DFT results

crystal & space group & case & theory & EA [eV] \\
\hline
zinc-blende AlP & - & (110) face, 7.7 Å film & r²SCAN & 4.32 \\
Ga$_2$S$_3$ & Imm2, #44 & (100) face, 5.4 Å film & LDA & 4.34 \\
ZnMg$_2$O$_3$ & P$\bar{3}$m1, #164 & (10$\bar{1}$0) face, 5.2 Å film & PBE+D3(BJ) & 4.23 \\
orthorhombic TaNaO$_3$ & Pnma, #62 & (001) face, 5.5 Å film & GGA-PBEsol & 2.61 \\